With DFT-r2SCAN, we obtain for Ca₂Ag₂Sn₂Te₅ (P3m1, #156) (remark: without LO-TO splitting) a highest Γ-point phonon frequency of 214 1/cm. With r2SCAN+rVV10, we obtain for B₂SO₆ (I-42d, #122) (remark: without LO-TO splitting) a highest Γ-point phonon frequency of 1281 1/cm. Calculations on lithium dimolybdate (Li₂Mo₂O₇) (C2/m, #12) with DFT-r2SCAN (remark: without LO-TO splitting) yield a highest Γ-point phonon frequency of 962 1/cm. With r2SCAN+rVV10, we obtain for Na₂HgSe₂ (Ibam, #72) (remark: without LO-TO splitting) a highest Γ-point phonon frequency of 200 1/cm.